DFT results

ordered In₀.₂Ga₀.₈As (I4̄)
functional: DFT-PBEsol
a-axis length: 9.079 Å
lattice constant c: 5.748 Å
crystal density: 5.386 g/cm³
mean nearest-neighbour distance: 2.470 Å
average distance between As and its 4 nearest neighbours: 2.489 Å

RuTe2 (Pa-3), Bi substituting for Ru, 1 in 8
functional: DFT-PBEsol
a-axis length: 6.493 Å
⟨dNN⟩ (dopant site, 6-fold coordination): 2.968 Å
ΔV/V (per-atom volumes): 6.371 %

Si₂GeO₆ (C2), substitutional aluminum impurity at the germanium site (Al_Ge), site fraction 1/4
functional: DFT-PBE
a-axis length: 8.901 Å
length of lattice vector b: 5.015 Å
lattice constant c: 5.585 Å
⟨dNN⟩ (dopant site, 4-fold coordination): 1.754 Å
ΔV/V (per-atom volumes): 1.635 %

dimanganese phosphide (P6̄2m), substitutional boron impurity at the phosphorus site (B_P) (site 1 of 2), doped with 16.7% boron
functional: DFT-PBE
a-axis length: 6.008 Å
lattice constant c: 3.229 Å
⟨dNN⟩ (dopant site, 9-fold coordination): 2.290 Å
ΔV/V (per-atom volumes): -2.981 %